| Compound | Symmetry | System | Functional | Remark | Result |
|---|---|---|---|---|---|
| orthorhombic Zr₄TiZn | Cmmm, #65 | neutral zirconium vacancy (site 1 of 2), 36-atom cell | DFT-r2SCAN | - | density of states within about 0.4 eV of the Fermi level 1.232 states/eV per atom |
| FeCo2NiSe6 | R3 | Zn substituting for Co (site 1 of 2), 1 in 6 | DFT-PBEsol | - | lattice constant a 6.100 Å; lattice constant c 15.30 Å; mean distance from the doped site to its 6 nearest neighbours 2.579 Å; change in volume per atom 2.271 % |
| trigonal ordered Cd₀.₅Hg₀.₅Te | P3₁21, #152 | indium atom occupying a mercury lattice site, 1 in 9 | DFT-r2SCAN | - | lattice constant a 4.582 Å; lattice constant c 21.19 Å; mean distance from the doped site to its 2 nearest neighbours 2.959 Å; change in volume per atom -0.944 % |
| H-phase Ti₂AlC | - | tin atom occupying an aluminum lattice site, 25% Sn | AM05 | - | density of states within about 0.4 eV of the Fermi level 0.388 states/eV per atom |
| monoclinic ordered Cd₀.₁₂₅Zn₀.₈₇₅Te | Cm, #8 | indium atom occupying a zinc lattice site (site 6 of 7), 1 in 21 | DFT-PBEsol | - | calculated widest gap near the Fermi level 0.686 eV; calculated gap between filled and empty levels 0.000 eV |
| (101̄0) trigonal Pb₄Cd₂Se₅Te surface | P3̄m1, #164 | 3.7 Å film | DFT-HSE06 | - | surface energy 0.33 J/m² |
| monoclinic SnPb₅S₃Te₂Se | Cm, #8 | - | DFT-r2SCAN | - | density 7.391 g/cm³; mean distance to the nearest neighbour 2.935 Å; lattice constant a 22.88 Å; lattice constant b 4.353 Å; lattice constant c 7.568 Å; β of the conventional cell 109.1 ° |
| monoclinic NbTi₂Sn₂S₁₀ | C2/m, #12 | - | r2SCAN+SOC | doubtful: it includes the strain energy of another functional's geometry | energy of formation -1.00 eV per atom |
| orthorhombic Cu₂HgSnTe₄ | Fmm2, #42 | - | DFT-PBEsol | - | volume 29.5 Å³ per atom |
| tetragonal Fe₄PtPd₂Ni₃ | P4mm, #99 | chromium atom occupying an iron lattice site (site 4 of 4), 12.5% Cr | DFT-PBEsol | doubtful | density of states within about 0.4 eV of the Fermi level 0.914 states/eV per atom; spin polarisation near the Fermi level -38.81 %; net spin moment of the cell 20.47 μB; largest spin moment on one atom 2.816 μB |
| FrRb4H5 | Immm | (100) surface, 8.5 Å film | rSCAN | - | electron affinity 0.71 eV |
| triclinic Ge₄C | P1̄, #2 | indium atom occupying a germanium lattice site (site 4 of 4), 1 in 24 | DFT (LDA) | doubtful: it includes the strain energy of another functional's geometry | substitution energy 0.89 eV |
| orthorhombic CoNi₅ | Cmmm, #65 | - | EAM (force field) | - | volume 11.4 Å³ per atom |
| monoclinic ordered In₀.₆₂₅Ga₀.₃₇₅As | Pm, #6 | neutral gallium on the indium site (site 2 of 5), 32-atom cell, from the pure elements | DFT-PBEsol | - | defect formation energy -0.18 eV |
| (101) tetragonal MgTi₂Ga₂ surface | P4/mbm, #127 | 9.2 Å film | DFT-r2SCAN | - | surface energy 1.86 J/m² |
| ZrTiSe4 | - | sheet | DFT-HSE06 | - | electron affinity 5.21 eV |
| tetragonal AgPd₅InSb | I4mm, #107 | - | MS-PBEl | - | volume 16.5 Å³ per atom |
| Pt4S5Te3 | Pm | neutral S interstitial, 24-atom cell | r2SCAN+rVV10 | - | density of states within about 0.4 eV of the Fermi level 0.200 states/eV per atom |
| hexagonal TiMo₂TaS₈ | P6̄m2, #187 | - | r2SCAN+SOC | doubtful: it includes the strain energy of another functional's geometry | energy of formation -1.13 eV per atom |
| hexagonal SrIn₂N₂ | P6₃/mmc, #194 | neutral strontium vacancy, 40-atom cell | DFT-r2SCAN | doubtful: the moment doesn't fit the electron count, so bands are partly filled on this k-mesh | net spin moment of the cell 1.125 μB; largest spin moment on one atom 0.089 μB |
| tetragonal Ta₂Pd₁₈In₃Ga | I4/mmm, #139 | - | DFT-PBEsol | - | volume 15.2 Å³ per atom |
| tetragonal Zr₈Bi | I4/mmm, #139 | neutral bismuth self-interstitial, 27-atom cell | DFT-HSE06 | - | density of states within about 0.4 eV of the Fermi level 0.796 states/eV per atom |
| PdIn2 | Fm-3m | (111) surface, 18.3 Å film | HISS | doubtful: it includes the strain energy of another functional's geometry | surface energy 0.86 J/m² |
| (112̄0) trigonal CsMnVCl₆ surface | P312, #149 | 12.6 Å film | DFT-HSE06 | - | ionization potential 7.40 eV |
| tetragonal Mg₃BN₃ | P4/mmm, #123 | silver atom occupying a magnesium lattice site (4-fold site), 1 in 24 | optB86b-vdW | doubtful: it includes the strain energy of another functional's geometry | substitution energy 3.49 eV |
| cubic Ca₆SnSiNF | F4̄3m, #216 | - | DFT-PBEsol | doubtful: the cell and its end members may not have kept one structure | energy of mixing from Ca6Sn2NF and Ca6Si2NF in the Fm-3m structure 5.208 meV/atom |
| (101̄1) rhombohedral Cu₆Zn surface | R3̄, #148 | 4.2 Å film | DFT-HSE06 | - | density of states within about 0.2 eV of the Fermi level 0.244 states/eV per atom |
| rhombohedral MgScAu₄Al₂ | R3̄m, #166 | neutral aluminum on the gold site (next to 4 Al, 6 Au, 3 Mg and 1 Sc), 32-atom cell | r2SCAN+rVV10 | - | density of states within about 0.4 eV of the Fermi level 0.351 states/eV per atom |
| zinc-blende ZnSe | - | niobium atom occupying a zinc lattice site, 1 in 16 | mTASK | - | net spin moment of the cell 3 μB; largest spin moment on one atom 2.134 μB |
| orthorhombic Ba₂SrPd | Immm, #71 | cadmium atom occupying a palladium lattice site, 20% Cd | DFT-HSE06 | - | density of states within about 0.4 eV of the Fermi level 0.798 states/eV per atom |
| cubic Mg₄HfSnO₈ | F4̄3m, #216 | indium atom occupying a tin lattice site, 1 in 4 | MS-PBEl | doubtful: it includes the strain energy of another functional's geometry | substitution energy 2.50 eV |
| CrRh2Sn | P4/mmm | Ru substituting for Rh, 1 in 16 | PET-OMat-S (machine-learned potential) | - | substitution energy 0.71 eV |